Simulation summary

PET-OMat-S (machine-learned potential) run on half-Heusler AsCoZr finished: GH = 83.35 GPa, isotropic Young's modulus in the Voigt–Reuss–Hill (VRH) scheme = 206.8 GPa, elastic stiffness constant C11 = 254.8 GPa, elastic stiffness constant C12 = 72.17 GPa, elastic stiffness constant C44 = 78.44 GPa, Poisson's ratio (Voigt–Reuss–Hill average) = 0.241
MACE-MPA-0 (machine-learned potential) run on InLiO (space group C2/m) finished: volume per atom = 17.1 Å³/atom
PBEsol run on cubic perovskite CsF3Hg, (001) biaxial strain, ε = -1.2% finished: computed band gap = 0.42 eV
LDA run on IMgScSe2 (space group I-4m2) (remark: without LO-TO splitting) finished: highest-frequency Γ mode without LO–TO splitting = 313 cm-1
PBEsol run on BrMnPRb (space group Cc) (remark: not the ground state) finished: magnetization M = 0.50 μB/atom
PET-OMAD-S (machine-learned potential) run on Al3In3Zr2 (space group P-4m2), uniaxial strain ∥ [001]: +3% finished: volume per atom = 19.4 Å³/atom
PBE run on As2W (space group C2/m), (010) biaxial strain, ε = -1.6% finished: density of electronic states g(E) within roughly 0.2 eV on either side of the Fermi level = 0.406 states/eV per atom, strain energy Es = 9.253 meV atom⁻¹, mean biaxial stress (tension positive) = -5.385 GPa
GLLB-SC run on Cd2Cl6Zn (space group C2/m) (remark: doubtful) finished: reciprocal of the direction-averaged inverse hole effective mass = 1.998 mₑ
PBE run on CdO6Sn2Zn (space group R3) (remark: doubtful: it includes the strain energy of another functional's geometry) finished: E_form = -1.45 eV/atom
PBEsol run on C2TaW (space group R-3m), uniaxial strain ∥ [0001]: +2.4% finished: density of electronic states g(E) within roughly 0.2 eV on either side of the Fermi level = 0.382 states/eV per atom, mean Fermi speed = 7.548 10⁵ m/s
PBE run on AlCuSSe (space group R3m), (11-20) biaxial strain, ε = -2.25% finished: lowest ω_opt(Γ) (< 0 if imaginary) = 53.52 cm-1
PBE run on AuNi (space group C2/m), (100) biaxial strain, ε = -2% finished: magnetization M = 0.25 μB/atom